Calculated properties

Fm-3m TaC(100) on Pca21 ZrO2(100) | r2SCAN+rVV10 | shortest nearest-neighbor distance across the interface 2.07 Å | interface dipole Δ -0.688 eV
Ta(110)/InAs(110) | r2SCAN+rVV10 | shortest nearest-neighbor distance across the interface 2.54 Å | interface dipole Δ 0.410 eV
hexagonal NbN(10-10)/YAlO3(100) | r2SCAN+rVV10 | shortest nearest-neighbor distance across the interface 2.08 Å | interface dipole Δ 0.886 eV
WC(10-10)/trigonal SiO2(10-10), lattice match 4 | r2SCAN+rVV10 | shortest nearest-neighbor distance across the interface 1.41 Å